DFT results

Formula, Space group, System, Method, Remark, Result, expt.
cubic HfVF6, Fm-3m, -, SCAN, -, magnetic moment 0.38 μB/atom, -
Sc3Zn2In, P4/mmm, -, PBEsol, -, bulk modulus 81 GPa, -
Pt, Fm-3m, +3% uniaxial strain along [001], PBEsol, -, resistivity at 300 K 8.2 μΩ cm, "unstrained Pt (Fm-3m): resistivity = 9.8 μΩ cm (293 K, conductivity)"
InAl5AsSb5, P3m1, -, r²SCAN, -, volume 29.3 Å³/atom, -
tetragonal In2SSe2, I4_1md, -, r²SCAN, -, electron effective mass 0.24 m_e, -
rhombohedral ZnAl2SiO6, R3, -, r²SCAN, -, volume 8.7 Å³/atom, -
tetragonal Sc3Mn2Pd, P4/mmm, -, r²SCAN, -, density of states within about 0.2 eV of the Fermi level 0.983 states/eV per atom; spin polarisation near the Fermi level -35.50 %; largest spin moment on one atom 3.902 μB, -
tetragonal BSi2P, I-42d, under 4 GPa pressure, PBEsol, without LO-TO splitting, highest zone-center phonon 793 cm-1, -
tetragonal Ti2Pt, I4/mmm, -, r²SCAN, -, density of states within about 0.2 eV of the Fermi level 0.535 states/eV per atom; mean Fermi velocity 5.234 10⁵ m/s; shear modulus (Hill average) 79.30 GPa; Young's modulus (Hill average) 206.5 GPa; elastic constant C11 265.5 GPa; elastic constant C12 133.3 GPa, -
rock-salt scandium(III) nitride, -, uniaxial strain ∥ [111]: +1.5%, SOGGA, -, "density of states within about 0.2 eV of the Fermi level 0.034 states/eV per atom; energy relative to the unstrained cell 3.024 meV/atom; uniaxial stress, positive in tension 6.052 GPa", -
orthorhombic Y5SbP4, Immm, [010]–[001] shear strain: +6.75%, PBEsol, without LO-TO splitting, highest zone-center phonon 301 cm-1, -
In3GaSe4I4, P1, -, rVV10, -, volume 34.2 Å³/atom, -